Computed values

Formula	Symmetry	Theory	Result
Ga₂Mg₅Li₅	C2/m, no. 12	r²SCAN, from the optical spectrum	Drude plasma frequency 4.81 eV
Nb₃As₂Te₂	R3̄m, no. 166	r²SCAN with the coupling to phonons	linear specific heat coefficient at the r2SCAN level 14.64 mJ/(mol K²)